First-principles data

Task: estimate the SCAN+rVV10 result for C40 chromium disilicide (-2% uniaxial strain along [11-20]).
Answer: total energy per atom referenced to zero strain 6.145 meV/atom and uniaxial stress σ (positive in tension) -8.612 GPa

Q: What does DFT-r2SCAN give for Pb₃HgTe₄ [P4/mmm] (at 2 GPa) (remark: doubtful)?
A: The RI at 589 nm is 4.721 and the imaginary part of the refractive index at 589 nm is 3.780.

Q: What does DFT-PBEsol give for AgHg₂InSe₄ [P1]?
A: The heat of formation is -0.3 eV per atom.

Q: What does DFT-PBEsol give for HgMgSeTe [R3m]?
A: The polycrystalline shear modulus in the Voigt-Reuss-Hill approximation is 12.72 GPa, the Hill-averaged Young's modulus is 34.72 GPa, the C11 is 63.56 GPa, the C12 is 33.89 GPa, the C13 is 30.47 GPa and the C33 is 67.93 GPa.

Task: estimate the r2SCAN+D3(BJ) result for N [P63/mmc] (-1% biaxial strain in the (0001) plane) (remark: doubtful).
Answer: hole effective mass (harmonic mean over directions) 3.244 m_e

Task: estimate the DFT-PBEsol result for Ta₅VIrSb [Pmm2].
Answer: lowest ω_opt(Γ) (< 0 if imaginary) 78.41 cm^-1

Q: What does rVV10 give for VSn₄Se₁₀ [P3̄m1]?
A: The magnetic moment is 0.1 μB per atom.

Task: estimate the PET-MAD-S 1.6+D3(BJ) (machine-learned potential) result for C₆H₆IP [P2₁/m].
Answer: heat of formation 0.0 eV per atom